With r2SCAN, we obtain for a FeNi3(110) slab (space group P4/mmm) (5.2 Å thin film) a surface energy of 2.49 J/m2. With r2SCAN+D3(BJ), we obtain for a freestanding sheet of SnHfS2Te2 (space group P2/m) (1-layer-thick film) a density of states within about 0.2 eV of the Fermi level of 0.132 states/eV per atom. Calculations on a CoIr(001) slab (space group I41/amd) (7.4 Å thin film) with HISS yield a density of states within about 0.2 eV of the Fermi level of 0.514 states/eV per atom, a spin polarisation near the Fermi level of 6.19 % and a largest spin moment on one atom of 2.256 μB. Calculations on a neutral N interstitial in Zr3Mo3N4 (space group R32) (40-atom cell, from the pure elements) with MACE-MPA-0 (machine-learned potential) yield a defect formation energy of -0.98 eV. With HSE06, we obtain for Ag substituting for Ti (Ag_{Ti}) in GaTi2N MAX phase (substitution level 1/16) a substitution energy of 3.57 eV. Calculations on UO2Cl2 (space group R-3m) with HSE06+D3(BJ) (remark: doubtful) yield a mean electron mass of 7.36 m_e. Calculations on In6Pt2PrLaMg2 (space group Pmm2) with PBEsol yield a density of states within about 0.4 eV of the Fermi level of 0.713 states/eV per atom, a spin polarisation near the Fermi level of 65.69 %, a largest spin moment on one atom of 2.129 μB and an energy of mixing from MgLaPtIn3 and MgPrPtIn3 in the Pmma structure of -1.055 meV/atom. Calculations on an InPdPtZr(110) slab (space group F-43m) (4.6 Å thin film) with HSE12+SOC yield a calculated band gap of 0.00 eV. Calculations on Cu substituting for Pb (Cu_{Pb}) in PbO (space group I4/m) (substitution level 1/12) with r2SCAN+rVV10 yield a net spin moment of the cell of 1 μB and a largest spin moment on one atom of 0.610 μB. Calculations on a neutral Cl vacancy (site 2 of 3) in SnCl2 (space group C2/m) (27-atom cell) with r2SCAN+rVV10 yield a net spin moment of the cell of 1 μB and a largest spin moment on one atom of 0.253 μB. Calculations on a (10-10) film of Zr6Ga2Al (about 13 Å thick (on the ordered crystal's own axes), with In for the outermost Ga) with WC yield a density of states within about 0.2 eV of the Fermi level of 1.318 states/eV per atom. Calculations on a WNbTa2C4(11-20) slab (space group R3m) (4.7 Å thin film) with PBEsol yield a surface energy of 3.40 J/m2. Calculations on an anticotunnite Li2O(001) slab (11.7 Å thin film) with HSE06 yield an electron affinity of 0.84 eV. Calculations on PdHfGe (space group P63mc) with PBEsol yield a density of states within about 0.4 eV of the Fermi level of 0.265 states/eV per atom. With r2SCAN, we obtain for a neutral Ti-on-Al antisite defect (Ti_{Al}) in AlTi3CN MAX phase (space group P-3m1) (simulation box of 48 atoms) a mean outward shift of the defect site's first shell of neighbours of 0.013 Å and a largest shift of a host atom of 0.043 Å. With HSE06, we obtain for Al2Te3 (space group I41md) a calculated widest gap near the Fermi level of 2.461 eV and a calculated gap between filled and empty levels of 2.461 eV. As measured, Al2Te3 (phase not stated) has a band gap of 2.5 eV. Calculations on a neutral Ge vacancy in SrAu3Ge (space group C2/m) (30-atom cell) with HSE06 yield a density of states within about 0.4 eV of the Fermi level of 0.308 states/eV per atom. With r2SCAN, we obtain for V7SiAl4C4 (space group P-3m1) (middle one of the dopant pairs) a shortest distance between the two Si atoms of 3.953 Å. With DD-RSH-CAM, we obtain for Zn substituting for In (Zn_{In}) in wolframite TaInO4 (space group P2/c) (with 25% zinc) (remark: doubtful: the run may have ended in a false, metastable or unconverged electronic or spin state) a calculated widest gap near the Fermi level of 5.274 eV and a calculated gap between filled and empty levels of 0.000 eV. With PBEsol, we obtain for HgLiFrS2 (space group I-4m2) a bulk modulus of 29 GPa. Calculations on PdPtSc2 (space group Fm-3m) with r2SCAN yield a density of states within about 0.2 eV of the Fermi level of 0.598 states/eV per atom and a mean Fermi velocity of 6.248 10⁵ m/s. Calculations on an AuPt2Te3(0001) slab (space group P-3m1) (15.3 Å thin film) with PBEsol yield a density of states within about 0.2 eV of the Fermi level of 0.360 states/eV per atom. Calculations on AlScGe (space group P4/nmm) with r2SCAN+SOC yield an energy of formation of -0.56 eV/atom. With HSE06, we obtain for the (001) surface of wolframite-type FeVO4 (space group P2/c) (9.5 Å film) (remark: not the ground state) an ionization energy of 7.82 eV.